We ran HISS on a 2D sheet of sodium tin tribromide (Cmc21) (1 ML) and found that its calculated minimum vertical band gap is 3.549 eV and its directionally averaged hole effective mass (harmonic mean) is 0.943 m_e.
We ran HSE06 on Cs2TeO2F4(010) (C2/m) (12.5 Å slab) and found that its calculated minimum vertical band gap is 5.102 eV.
When the (001) surface of aragonite CaCO3 (Pnma) (7.9 Å film) is calculated with HSE06, the calculated minimum vertical band gap is 5.489 eV.
When the (100) surface of Ca2Hf3O8 (C2/m) (15.7 Å film) is calculated with OFR2, the calculated minimum vertical band gap is 3.707 eV.
We ran N12-SX on Hf4PtS10 (C2/m) and found that its calculated minimum vertical band gap is 2.130 eV.
We ran HSE06 on InGaS2Se(010) (Cm) (7.6 Å slab) and found that its calculated minimum vertical band gap is 2.981 eV.
When the (11-20) surface of In3GaP2Sb2 (R3m) (10.8 Å film) is calculated with PBEsol, the calculated minimum vertical band gap is 0.827 eV.
When the (100) surface of Pd2SeS3 (P21) (11.5 Å film) is calculated with HSE06, the calculated minimum vertical band gap is 1.587 eV.